DFT results

r2SCAN meta-GGA predicts that a (102)-oriented ErAsTe surface [Pnma, no. 62] (As termination above Te, Te, As and Er) has a work function of 4.53 eV. r2SCAN+rVV10 predicts that the (100) surface of Ba19In9N9 [C2/m] (ending in half a plane of Ba over BaIn3) has a work function of 2.41 eV. r2SCAN meta-GGA gives the (0001) surface of V2PdC [R-3m] (ending in V over C) a work function of 4.70 eV. r2SCAN meta-GGA predicts that a (100)-oriented Cr2Sm2C3 surface [C2/m, no. 12] (half a layer of C termination above Sm) has a work function of 3.51 eV.